HSE06 with spin-orbit coupling where it matters, over all directions gives GeSiAs2 in Pm (carriers: electrons) a me* of 0.34 m0.
r2SCAN predicts that MgO in P63/mmc, No. 194 has a density of 3.60 g/cm^3, a ΔE vs. competing phases of 14 meV atom⁻¹ and a cohesive energy per atom of 5.23 eV per atom. When MgO (Fm-3m) is measured, the cohesive energy is 998.57 kJ/mol (298.15 K, atomisation enthalpy at 298 K). When MgO (periclase, Fm-3m) is measured, the density is 3.58 g/cm³ (298 K).
r2SCAN+rVV10 predicts that Cs3In2BiAs2 in Cmce has an atomic volume of 38.5 Å³/atom.
HSE06 gives KCaVO4 in P-1 an atomic volume of 16.9 Å³/atom.
r2SCAN+rVV10 gives InAlTe2 in R3m, No. 160 a density of 4.96 g/cm^3, a ΔE vs. competing phases of 21 meV atom⁻¹ and a cohesive energy per atom of 3.28 eV per atom.
derived from Eliashberg theory (on r2SCAN's linear response, with PBEsol's spin-orbit correction) predicts that TlBi in P21/m (spin-orbit: if heavy) has a depairing current density Jd of the defect-free crystal of 29 MA/cm².
r2SCAN gives Fe5O8 in Cmc21, No. 36 an atomic volume of 10.5 Å³/atom.
r2SCAN+U predicts that K3Li2Cu3Ti4O12 in C2/m, No. 12 has an atomic volume of 11.8 Å³/atom.
Meep, on r2SCAN with the gap of HSE06 predicts that Zr5Ta2Nb5O5N15 in Cm, No. 8 (gap: HSE06) has a mask ΔBF between two pitches of 6.7 nm and a contrast of the reticle's dense line/space pattern of 99.2 %.
the Bethe-Salpeter equation for an X-ray absorption spectrum (on r2SCAN's bands) gives NO2F in Fdd2, No. 43 a X-ray absorption cross section at the first maximum of the fluorine K edge from the Bethe–Salpeter equation of 3.85 Mb.
Meep, on r2SCAN with the gap of HSE06 gives WSb2O6 in Pc, No. 7 a flat-lens zone efficiency at λ = 633 nm of 48 %.
r2SCAN gives SrPt3Ga6 in P21/m, No. 11 a maximum zone-center phonon frequency without the nonanalytic correction of 254 cm^-1, a wavenumber of the softest optical phonon of 30 cm^-1 and a ν(Sr) for oscillation in unison with its own images of 108 cm^-1.
r2SCAN gives BiGeTe4 in P-3m1, No. 164 an atomic volume of 32.8 Å³/atom.
r2SCAN predicts that Nd3ON2(01-14) surface in P-3m1, No. 164 has a surface energy per unit area of 1.06 J/m^2.
r2SCAN+rVV10 predicts that As2S3 in P63, No. 173 has a density of 3.17 g/cm^3, a ΔE vs. competing phases of 23 meV atom⁻¹ and a cohesive energy per atom of 3.22 eV per atom. Experimentally, As2S3 (phase not stated) has a density of 3.4 g/cm³ (298 K) and a cohesive energy of 3.32 eV per atom (heats of formation).
r2SCAN+rVV10 predicts that K2Sr6Cd7Ge39(11-23) surface in R3, No. 146 (remark: perhaps lowered by a distortion) has a surface energy per unit area of 0.79 J/m^2.
rev-vdW-DF2 predicts that Cd3I5Cl in P31m, No. 157 has a net spin moment of 0.00 μB per atom.
r2SCAN predicts that NaBa3O2(103) surface in Pmmn, No. 59 has a work function φ of 2.22 eV.
DD-r2SCANH with spin-orbit coupling gives Ga3SiAs3 in R3, No. 146 a calculated Eg of 1.54 eV.
r2SCAN predicts that MoB3As5 in P3m1, No. 156 has a G-modulus of 105 GPa and a Young modulus of 250 GPa.
r2SCAN gives Sc4Pd3AuHg4 in P4mm, No. 99 a density of 11.10 g/cm^3, a ΔE vs. competing phases of -5 meV atom⁻¹, a cohesive energy per atom of 3.51 eV per atom and a density of states at the Fermi level of 0.33 per eV per atom.
HSE06 predicts that KCoIr2Te8 in P-1, No. 2 has a calculated direct band gap of 0.64 eV.
r2SCAN predicts that RbMn4O8 in C2/m (remark: the magnetic order is undecided) has a net spin moment of 0.38 μB per atom.
r2SCAN predicts that Ga2Ge2Se in I41/amd, No. 141 has a calculated Eg of 0.00 eV.
Boltzmann equation in r2SCAN+rVV10 predicts that Zn2SnSiAs4 in I-42m, No. 121 (temperature: 300) has a κl,avg (300 K, phonon BTE, r2SCAN) of 17.57 W/m-K, a smallest principal value of the lattice thermal conductivity tensor at 300 K from the Boltzmann transport equation with r²SCAN of 15.37 W/m-K, a ratio of largest to smallest principal lattice thermal conductivity at 300 K from the phonon Boltzmann equation at the r²SCAN level of 1.21, a mean fractional phonon linewidth at T = 300 K from r²SCAN Boltzmann transport calculations of 0.64 % and a proportion of κL due to wave-like phonon tunnelling at 300 K (Boltzmann equation, r2SCAN) of 0.64 %.
r2SCAN predicts that Mg5WC4(011) surface in Pmmn, No. 59 has a surface energy per unit area of 1.47 J/m^2.
r2SCAN gives Ni2GaAl in Fm-3m, No. 225 a formation energy per atom of -0.52 eV per atom.
r2SCAN+rVV10 gives CuAsTeSe in Pmc21, No. 26 an atomic volume of 25.0 Å³/atom.
r2SCAN+rVV10 gives BeGaAsTe(11-21) surface in P3m1, No. 156 (remark: may be polar) a surface energy per unit area of 0.83 J/m^2.
an independent-particle absorption spectrum (r2SCAN, shifted to HSE06's gap) gives YIrSeS2 in Pnma, No. 62 (gap: HSE06, wavelength: 800, thickness: 500) a calculated energy of the absorption threshold above the fundamental gap of 0.19 eV, a refractive index n (λ = 800 nm) of 3.63 and a birefringence value (Δn) at λ = 800 nm of 0.502.
G0W0 from r2SCAN gives TlYTe4 in I4/mcm, No. 140 (start: r²SCAN, carriers: electrons) a smallest principal electron effective mass (G₀W₀) of 0.30 m0, a maximum eigenvalue of the G0W0 electron effective mass tensor of 1.39 m0, an assured G0W0 electron DOS effective mass of 1.59 m0, a G0W0 Fermi surface complexity factor for electrons of 7.8 and an assured Nv*K* for electrons from one-shot GW of 7.8.
r2SCAN+U, with HSE06's ε∞ gives AlCr2V3O12 in C2/m, No. 12 an εs of 28.1.